Calculated properties

Within r²SCAN, NiCuSn₄ (P4/mmm) (under +3.6% shear between [110] and [001]) is found to have a mean distance to the nearest neighbour of 2.702 Å, a shortest distance from Cu to its first shell of neighbours of 2.737 Å and a longest distance from Cu to its first shell of neighbours of 2.786 Å. AlN was studied in PBEsol, where its bulk modulus equals 202 GPa. As measured, it has a bulk modulus of 210 GPa (wurtzite, 300 K). Nb₂PtPd (P4/mmm) was studied in PBEsol, where its elastic constant C33 equals 396.6 GPa, its elastic constant C44 equals 146.3 GPa, its Drude plasma energy (mean over directions) equals 6.538 eV, its Drude plasma energy (in the basal plane) equals 6.554 eV, its Drude plasma energy (along c) equals 6.505 eV and its resistivity times mean free path, ρλ (mean over directions) equals 7.899 10⁻¹⁶ Ω m². Within rev-vdW-DF2, MgGa₂Te₂Se₂ (C2) is found to have a calculated band gap of 1.4 eV.